Calculations on ordered Sn0.0625Ge0.875Si0.0625 in P3m1, no. 156 with PET-OMAD-S (machine-learned potential) yield a c44 of 32.33 GPa, a VRH Poisson's ratio of 0.244 and a HV (empirical estimate) of 5.601 GPa.
Calculations on Ni2 Ru1 Y3 in P4/mmm, no. 123 with MACE-MPA-0 (machine-learned potential) yield a c44 of 31.97 GPa, a VRH Poisson's ratio of 0.312, an aggregate compressional wave velocity VP of 4.484 km s⁻¹, a S-wave velocity of the polycrystalline material of 2.345 km s⁻¹ and a Debye characteristic temperature from elastic data of 289.0 K.
Calculations on Co2 Ga4 Hf3 in P-6, no. 174 with SevenNet-0 (machine-learned potential) (remark: doubtful: it relaxed to a cell whose proportions differ from the given one's by over 8%) yield a c44 of 31.59 GPa and a VRH Poisson's ratio of 0.425.
Calculations on Au3 Bi2 Na2 Rb1 in R-3m, no. 166 with SOGGA11 yield a c44 of 17.66 GPa, a VRH Poisson's ratio of 0.249, an aggregate compressional wave velocity VP of 2.239 km s⁻¹, a S-wave velocity of the polycrystalline material of 1.295 km s⁻¹ and a Debye characteristic temperature from elastic data of 138.4 K.
With DFT-PBEsol, we obtain for Ba1 Co1 O8 V2 in P-3, no. 147 (remark: doubtful) a c44 of 41.93 GPa, a VRH Poisson's ratio of 0.139, an aggregate compressional wave velocity VP of 4.287 km s⁻¹, a S-wave velocity of the polycrystalline material of 2.776 km s⁻¹ and a Debye characteristic temperature from elastic data of 380.3 K.
With PET-OMat-S (machine-learned potential), we obtain for Mn1 Ni5 in P-62m, no. 189 a c44 of 62.86 GPa, a VRH Poisson's ratio of 0.214, an aggregate compressional wave velocity VP of 4.907 km s⁻¹, a S-wave velocity of the polycrystalline material of 2.960 km s⁻¹ and a Debye characteristic temperature from elastic data of 436.7 K.
With MACE-MPA-0 (machine-learned potential), we obtain for SrCuCrAs2 in I-4m2 a c44 of 20.92 GPa, a VRH Poisson's ratio of 0.307, an aggregate compressional wave velocity VP of 3.817 km s⁻¹, a S-wave velocity of the polycrystalline material of 2.015 km s⁻¹ and a Debye characteristic temperature from elastic data of 244.3 K.
Calculations on Ag2 Au1 Pt1 in R-3m, no. 166 with EAM (force field) yield a c44 of 30.09 GPa, a VRH Poisson's ratio of 0.377, an aggregate compressional wave velocity VP of 3.670 km s⁻¹, a S-wave velocity of the polycrystalline material of 1.631 km s⁻¹ and a Debye characteristic temperature from elastic data of 217.1 K.
With SevenNet-l3i5 (machine-learned potential), we obtain for O11 Pb1 Ta2 V2 in R-3m, no. 166 a c44 of 30.29 GPa, a VRH Poisson's ratio of 0.329, an aggregate compressional wave velocity VP of 4.949 km s⁻¹, a S-wave velocity of the polycrystalline material of 2.500 km s⁻¹ and a Debye characteristic temperature from elastic data of 332.6 K.
With PET-OMat-S (machine-learned potential), we obtain for Cd1 Cl6 In1 Ti1 in P312, no. 149 a c44 of 5.30 GPa, a VRH Poisson's ratio of 0.353, an aggregate compressional wave velocity VP of 2.808 km s⁻¹, a S-wave velocity of the polycrystalline material of 1.340 km s⁻¹ and a Debye characteristic temperature from elastic data of 144.4 K.
Calculations on ordered RhZn2Ge0.5Si0.5 in P-6m2, no. 187 with PET-OMat-S (machine-learned potential) yield a c44 of 46.30 GPa, a VRH Poisson's ratio of 0.312, an aggregate compressional wave velocity VP of 5.055 km s⁻¹, a S-wave velocity of the polycrystalline material of 2.644 km s⁻¹ and a Debye characteristic temperature from elastic data of 354.6 K.
Calculations on Mg6 Pd2 Zn1 in P-3m1, no. 164 with PET-OMAD-S (machine-learned potential) yield a c44 of 18.32 GPa, a VRH Poisson's ratio of 0.336, an aggregate compressional wave velocity VP of 4.604 km s⁻¹, a S-wave velocity of the polycrystalline material of 2.288 km s⁻¹ and a Debye characteristic temperature from elastic data of 294.2 K.
With Stillinger-Weber (force field), we obtain for ordered Zn0.25Hg0.75S in P6_3mc, no. 186 a c44 of 18.85 GPa, a frequency of the highest optical mode at Γ in the computed cell of 416.0 cm⁻¹, a ΔE_mix vs. P63mc ZnS and P63mc HgS of 8.51 meV per atom, a VRH Poisson's ratio of 0.355, an aggregate compressional wave velocity VP of 3.735 km s⁻¹ and a S-wave velocity of the polycrystalline material of 1.772 km s⁻¹.
Calculations on 2H-barium nickelate in P6_3/mmc, no. 194 with LDA+U yield a c44 of 8.40 GPa and a VRH Poisson's ratio of 0.360.
Calculations on Cl1 Hg1 Tl1 in P4/nmm, no. 129 with DFT-PBEsol yield a c44 of 4.32 GPa, a VRH Poisson's ratio of 0.359, an aggregate compressional wave velocity VP of 1.980 km s⁻¹, a S-wave velocity of the polycrystalline material of 0.929 km s⁻¹ and a Debye characteristic temperature from elastic data of 102.4 K.
Calculations on S5 Te1 Zr3 in P31m, no. 157 with PET-MAD-S 1.6+D3(BJ) (machine-learned potential) yield a c44 of 5.22 GPa and a VRH Poisson's ratio of 0.237.
With DFT-PBEsol, we obtain for Cl6 K1 Mg1 Sb1 in P312, no. 149 a c44 of 6.75 GPa, a VRH Poisson's ratio of 0.323, an aggregate compressional wave velocity VP of 3.120 km s⁻¹, a S-wave velocity of the polycrystalline material of 1.596 km s⁻¹ and a Debye characteristic temperature from elastic data of 172.5 K.
Calculations on ordered Cs0.5Rb0.5CdAs in P4mm, no. 99 with DFT-r2SCAN yield a c44 of 8.49 GPa, a VRH Poisson's ratio of 0.251, an aggregate compressional wave velocity VP of 2.728 km s⁻¹, a S-wave velocity of the polycrystalline material of 1.572 km s⁻¹ and a Debye characteristic temperature from elastic data of 165.5 K.
With MACE-MPA-0 (machine-learned potential), we obtain for In4 Ir1 Sc5 in P4/mmm, no. 123 a c44 of 55.49 GPa, a VRH Poisson's ratio of 0.283, an aggregate compressional wave velocity VP of 4.189 km s⁻¹, a S-wave velocity of the polycrystalline material of 2.305 km s⁻¹ and a Debye characteristic temperature from elastic data of 275.1 K.
With EAM (force field), we obtain for TaW6 in R-3 a c44 of 137.9 GPa, a VRH Poisson's ratio of 0.290, an aggregate compressional wave velocity VP of 5.046 km s⁻¹, a S-wave velocity of the polycrystalline material of 2.745 km s⁻¹ and a Debye characteristic temperature from elastic data of 361.1 K.
Calculations on Co1 Ga2 in I4/mmm, no. 139 with MACE-MPA-0 (machine-learned potential) yield a c44 of 50.13 GPa, a VRH Poisson's ratio of 0.294, an aggregate compressional wave velocity VP of 4.724 km s⁻¹, a S-wave velocity of the polycrystalline material of 2.550 km s⁻¹ and a Debye characteristic temperature from elastic data of 341.2 K.
With PET-OMat-S (machine-learned potential), we obtain for CaY2Ag6 in P6/mmm a c44 of 15.73 GPa, a VRH Poisson's ratio of 0.363, an aggregate compressional wave velocity VP of 3.354 km s⁻¹, a S-wave velocity of the polycrystalline material of 1.555 km s⁻¹ and a Debye characteristic temperature from elastic data of 183.9 K.
With SevenNet-l3i5 (machine-learned potential), we obtain for O5 Sc2 Zn2 in P-3m1, no. 164 a c44 of 8.70 GPa and a VRH Poisson's ratio of 0.349.
With PET-OMat-S (machine-learned potential), we obtain for Cu2 Ir1 in P-3m1, no. 164 a c44 of 60.95 GPa, a VRH Poisson's ratio of 0.320, an aggregate compressional wave velocity VP of 4.797 km s⁻¹, a S-wave velocity of the polycrystalline material of 2.469 km s⁻¹ and a Debye characteristic temperature from elastic data of 350.2 K.